Ba2SeS (space group R-3m), (21-34) surface, outermost layer Ba2SeS, subsurface Ba2SeS, from the bulk band edges / r²SCAN+rVV10 / electron affinity 2.26 eV
Cu2CaO3 (space group Pmmn), (100) surface, outermost layer Cu2CaO3, subsurface Cu2CaO3, from the bulk band edges / r2SCAN / electron affinity 3.45 eV
CoBa2O4 (space group Pnma), (101) surface, outermost layer 2 O, subsurface Ba, from the bulk band edges / r²SCAN+U / electron affinity 2.86 eV
Ga2BaO3S (space group Imm2), (100) surface, outermost layer Ga2S, subsurface 2 O, from the bulk band edges / HSE06 / electron affinity 2.86 eV
CoTm2BaO5 (space group Pnma), (100) surface, outermost layer 2 O, subsurface Tm, from the bulk band edges / r²SCAN+U (remark: 4f levels left out) / electron affinity 1.31 eV
ZnCdTe2 (space group Cm), (30-1) surface, outermost layer ZnCdTe2, subsurface ZnCdTe2, from the bulk band edges / HSE06 / electron affinity 3.84 eV
ThTe2I2 (space group C2/m), (001) surface, ending in Te over 2 I, from the bulk band edges / r²SCAN+rVV10 / electron affinity 4.59 eV
LiNaCO3 (space group P1), (010) surface, outermost layer Li, subsurface 2 Li, from the bulk band edges / r2SCAN / electron affinity 0.54 eV
Sc2O3 (space group R-3c), (10-11) surface, outermost layer O, subsurface Sc, from the bulk band edges / HSE06 / electron affinity 1.34 eV
AuK2Sb (space group Cmcm), (310) surface, outermost layer Sb, subsurface 2 K, from the bulk band edges / HSE06 / electron affinity 1.65 eV
Zn2Ge3O8 (space group P4332), (100) surface, outermost layer half a plane of Zn, subsurface Ge3O8, 2 Zn, Ge3O8, 2 Zn, Ge3O8, 2 Zn and Ge3O8, from the bulk band edges / r2SCAN / electron affinity 4.19 eV
scheelite-type CrYO4, (001) surface, outermost layer 2 O, subsurface YCr, from the bulk band edges / r²SCAN+U / electron affinity 5.49 eV
NaUO2(BO3) (space group Pbcm), (010) surface, ending in O over U, from the bulk band edges / HSE06 / electron affinity 3.75 eV
ZrSe2S (space group P21/m), (10-1) surface, outermost layer S, subsurface 2 Se, from the bulk band edges / HSE06 / electron affinity 4.52 eV
WMo2Se2S4 (space group P3m1), (0001) surface, ending in S over W, S and S, from the bulk band edges / HSE06 / electron affinity 4.47 eV
CsNS2O4F2 (space group P21/c), (010) surface, outermost layer O, subsurface O and SO2, from the bulk band edges / HSE06 / electron affinity 1.27 eV